Simulation summary

| compound | symmetry | system | functional | remark | result |
|---|---|---|---|---|---|
| Zr3GeO8 | I-42m | Re substituting for Zr (4-fold site), 16.7% Re | DFT-PBEsol | - | net spin magnetisation per cell 3 Bohr magnetons |
| InNiF6 | R-3 | Pb substituting for In, 1 in 4 | DFT (r2SCAN) | doubtful | net spin magnetisation per cell 11 Bohr magnetons; maximum local spin moment 2.222 Bohr magnetons |
| Ga5AlP6 | Pmm2 | neutral Al-on-P antisite (site 2 of 4), 24-atom cell | r2SCAN+D3(BJ)-ATM | doubtful: the moment doesn't fit the electron count, so bands are partly filled on this k-mesh | net spin magnetisation per cell 0.778 Bohr magnetons; maximum local spin moment 0.111 Bohr magnetons |
| hexagonal WSi2 | P6222 | Mn substituting for Si, 1 in 18 | DFT-PBEsol | doubtful: the moment doesn't fit the electron count, so bands are partly filled on this k-mesh | net spin magnetisation per cell 3.388 Bohr magnetons; maximum local spin moment 2.890 Bohr magnetons |
| pyrochlore indium disilicate | - | lead at the indium position, 1/8 substitution | DFT (r2SCAN) | doubtful: the moment doesn't fit the electron count, so bands are partly filled on this k-mesh | net spin magnetisation per cell 0.780 Bohr magnetons; maximum local spin moment 0.178 Bohr magnetons |
| Na3TaS4 | I-42m | Mg substituting for Na (site 1 of 2), 1 in 15 | DFT-PBEsol | doubtful: the moment doesn't fit the electron count, so bands are partly filled on this k-mesh | net spin magnetisation per cell 0.502 Bohr magnetons; maximum local spin moment 0.059 Bohr magnetons |
| SrZn2F6 | C2/m | neutral zinc vacancy defect, 36-atom supercell | r2SCAN+D3(BJ)-ATM | doubtful | net spin magnetisation per cell 2 Bohr magnetons |
| Sr2ZnTeO6 | C2/m | Ag substituting for Zn, 1 in 4 | DFT-PBEsol | - | net spin magnetisation per cell 1 Bohr magnetons; maximum local spin moment 0.423 Bohr magnetons |
| ordered TiPtGe0.6Si0.4 | R3m | gold at the platinum position (site 2 of 5), x_Au = 6.67% | r2SCAN+D3(BJ) | doubtful | net spin magnetisation per cell 1 Bohr magnetons; maximum local spin moment 0.432 Bohr magnetons |
| In7P6As | P1 | neutral In vacancy (site 1 of 7), 28-atom cell | TM | doubtful | net spin magnetisation per cell 0.331 Bohr magnetons; maximum local spin moment 0.047 Bohr magnetons |
| In6GaNAs6 | Cm | neutral indium vacancy defect (site 5 of 6), 42-atom supercell | DFT-PBEsol | doubtful | net spin magnetisation per cell 0.483 Bohr magnetons; maximum local spin moment 0.061 Bohr magnetons |
| orthorhombic copper germanate | - | zinc at the germanium position, 1/8 substitution | rVV10 | not the ground state | net spin magnetisation per cell 6 Bohr magnetons; maximum local spin moment 0.593 Bohr magnetons |
| zircon-type lutetium orthovanadate | I41/amd | palladium at the vanadium position, 1/6 substitution | optB88-vdW | - | net spin magnetisation per cell 1 Bohr magnetons; maximum local spin moment 0.370 Bohr magnetons |
| MgAg2InF7 weberite | - | titanium at the indium position, 1/4 substitution | DD-r2SCANH | - | net spin magnetisation per cell 1 Bohr magnetons; maximum local spin moment 0.910 Bohr magnetons |
| cristobalite-like germanium diselenide | I-42d | rhodium at the germanium position, 1/10 substitution | DFT (r2SCAN) | - | net spin magnetisation per cell 0.999 Bohr magnetons; maximum local spin moment 0.491 Bohr magnetons |
| CsRb2IrO4 | I-4m2 | neutral O interstitial, 32-atom cell | DFT (r2SCAN) | - | net spin magnetisation per cell 8 Bohr magnetons; maximum local spin moment 0.779 Bohr magnetons |